Calculated properties

optB88-vdW//r²SCAN+rVV10 predicts that the reaction O-[C4H12NSi]* + MoOF4 → O-MoOF3* + [C4H12NSi]F at a full inhibitor layer of bis(dimethylamino)dimethylsilane (bound by SiMe2(NMe2)2 + H* → SiC4H12N* + C2H7N; 2.1 per nm²), less one molecule per cell, on a-SiO2 slab with 4.1 surface OH per nm² (surface cell area 1.45 nm²) (remark: not checked against measurements; an unconfirmed saddle; one patch of a glass that a learned potential made; the reference layer relaxed to a lower form; the slab has a lower form) has a transition-state energy relative to the separated reactants of 0.39 eV.
optB88-vdW//r²SCAN+rVV10 predicts that the reaction SiH2(NEt2)2 → SiH(NEt2)2* + H* (SiH2(NEt2)2 = bis(diethylamino)silane) at a full inhibitor layer of (dimethylamino)trimethylsilane (bound by SiMe3(NMe2) → SiC5H14N* + ½ H2; 2.0 per nm²), less one molecule per cell, on clean molybdenum (110) surface (surface cell area 1.54 nm²) (remark: not checked against measurements) has a transition-state energy relative to the separated reactants of -3.01 eV, a transition-state energy relative to the adsorbed state of 0.11 eV and an E(adsorbed products) − E(separated reactants) of -3.36 eV.
HSE06-D3(BJ)//r²SCAN+rVV10 gives the reaction O-[C3H9Si]* + Ru(EtCp)2 → O-Ru(EtCp)* + [C3H9Si]EtCp (Ru(EtCp)2 = bis(ethylcyclopentadienyl)ruthenium) at a full inhibitor layer of (dimethylamino)trimethylsilane (bound by SiMe3(NMe2) + H* → SiC3H9* + C2H7N; 2.5 per nm²), less one molecule per cell, on a-HfO2 slab with 6.7 surface OH per nm² (surface cell area 1.19 nm²) (remark: not checked against measurements; a higher saddle may lie on the way; an unconfirmed saddle; one patch of a glass that a learned potential made) a transition-state energy relative to the separated reactants of 3.57 eV and a transition-state energy relative to the adsorbed state of 4.82 eV.
rev-vdW-DF2//r²SCAN+rVV10 gives the reaction PH3(g) → PH2* + H* (dissociative adsorption; PH2 goes to the Si rest atom and H to the Si adatom) at an adatom and the nearest rest atom (bare Si and bare Si) on clean Si(111)-2x2, adatom model (1.54 nm² supercell) (remark: r2SCAN+rVV10 missed its lab check on barriers; the path was followed in a higher electronic state) a transition-state energy relative to the separated reactants of -0.31 eV and a reverse barrier of 1.50 eV.
PBE0-D3(BJ) on r²SCAN+rVV10 geometries gives the reaction Si-N + NH3 → Si-NH2 + H-N of one molecule with one Si-N bond in amorphous hydrogenated silicon-rich nitride (SiN:H) with 13 atomic percent hydrogen (simulation cell Si52N56H16) (at one 1.78 Å bond selected for its low-energy transition state, attacked Si coordinated to 3 N and 1 Si, leaving N to 3 Si at 103° and 113° to that bond) (remark: barely checked against measurements; the glass is a bond-switching model; probably about 0.2 eV too low, to judge by coupled cluster on molecules) a barrier height ΔE‡ relative to the infinitely separated molecule and glass of -0.05 eV and a ΔE‡ relative to the molecule's lowest minimum beside the bond of 0.94 eV.
rev-vdW-DF2 on r²SCAN+rVV10 geometries predicts that the reaction Ge-O + HF → Ge-F + H-O of one molecule with one Ge-O bond in amorphous GeO2 (at one 1.76 Å bond picked as typical, with the attacked Ge bonded to O at 1.74, O at 1.76, O at 1.76 and O at 1.77 Å, and the leaving O to 2 Ge at an angle of 126° to the bond) (remark: barely checked against measurements; a learned potential made the glass; probably about 0.2 eV too low, to judge by coupled cluster on molecules; the attacked bond doesn't fully break) has a barrier height ΔE‡ relative to the infinitely separated molecule and glass of 0.53 eV and a ΔE‡ relative to the molecule's lowest minimum beside the bond of 0.88 eV.
rev-vdW-DF2//r²SCAN+rVV10 predicts that the reaction Mo(NtBu)2(NMe2)2 → Mo(NtBu)2(NMe2)* + NMe2* (Mo(NtBu)2(NMe2)2 = bis(tert-butylimido)bis(dimethylamido)molybdenum) at a full inhibitor layer of acetic acid (bound by AcOH → C2H3O2* + ½ H2; 7.4 per nm²), less one molecule per cell, on clean tungsten (110) surface (surface cell area 1.48 nm²) (remark: not checked against measurements; from a constrained structure, not a true saddle; the inhibitors move aside, over an unknown barrier) has a transition-state energy relative to the separated reactants of 4.34 eV, a transition-state energy relative to the adsorbed state of 4.85 eV and an ETS(inhibited) − ETS(uninhibited), each at its best site of 9.09 eV.
optB88-vdW//r²SCAN+rVV10 gives the reaction Mo(C6H6)2 → C12H11Mo* + H* (by C-H scission, on the surface's metal atoms) at a full inhibitor layer of acetylacetone (enol) (bound by Hacac → C5H7O2* + ½ H2; 3.4 per nm²) on bare TiN(100) (1.78 nm² cell) (remark: not checked against measurements; a structure isn't fully relaxed; from a constrained structure, not a true saddle) a transition-state energy relative to the separated reactants of 4.62 eV and an ETS(inhibited) − ETS(uninhibited), each at its best site of 4.31 eV.
rev-vdW-DF2//r²SCAN+rVV10 predicts that the reaction O-H* + Ru(C6H6)(chd) → O-Ru(chd)(C6H6·H)* (Ru(C6H6)(chd) = (benzene)(1,3-cyclohexadiene)ruthenium) on a-Al2O3 slab with 7.2 surface OH per nm² (surface cell area 1.11 nm²) (remark: r2SCAN+rVV10 missed its lab check on barriers; a lower path may exist; one patch of a glass that a learned potential made; the slab has a lower form) has a transition-state energy relative to the separated reactants of 1.17 eV.
RPBE//r²SCAN+rVV10 predicts that the reaction C2H3O2* + H2 → AcOH + H* at a full inhibitor layer of acetic acid (bound by AcOH → C2H3O2* + ½ H2; 7.6 per nm²) on clean ruthenium (0001) surface (surface cell area 1.57 nm²) (remark: r2SCAN+rVV10 missed its lab check on layers' densities and losses) has a transition-state energy relative to the separated reactants of 1.73 eV, an E(adsorbed products) − E(separated reactants) of 1.10 eV, an E(separated products) − E(separated reactants) of -0.22 eV, a ΔE, separated reactants → separated products, annealed surface of -0.73 eV and a desorption energy of the gaseous by-product of -1.32 eV.
optB88-vdW//r²SCAN+rVV10 predicts that the reaction O-[C6H11]* + HfCl4 → O-HfCl3* + [C6H11]Cl at a full inhibitor layer of 3-hexyne (bound by hexyne + H* → C6H11*; 2.7 per nm²) on amorphous MoO3 with 4.1 OH/nm² (model of the native oxide on Mo) (surface cell area 1.46 nm²) (remark: not checked against measurements; from a constrained structure, not a true saddle; its electronic state is in doubt; one patch of a glass that a learned potential made; other bonds change too) has a transition-state energy relative to the separated reactants of -0.18 eV and a transition-state energy relative to the adsorbed state of 0.86 eV.
r²SCAN on r²SCAN+rVV10 geometries gives the reaction Hf-O + NH3 → Hf-NH2 + H-O of one molecule with one Hf-O bond in glassy HfSiO4 (breaking one 1.93 Å bond, chosen for its low saddle-point energy, between an attacked Hf with 6 O ligands and a leaving O linking 2 Hf at an angle of 144°) (remark: barely checked against measurements; a learned potential made the glass; other bonds change too; probably about 0.2 eV too low, to judge by coupled cluster on molecules; the search is unsure in glasses with a metal; the attacked bond doesn't fully break) a barrier height ΔE‡ relative to the infinitely separated molecule and glass of 0.01 eV.